Calculated properties

Within CAM-B3LYP, LaFeF₆ in #225 (ε_biax = +0.8% in the (110) plane) is found to have an atomic volume of 19.6 Å³ per atom.
Within r²SCAN+D3(BJ)+SOC, Rb2Ga2SeTe3 in C2 is found to have a hole effective mass (harmonic mean over directions) of 0.611 m_0.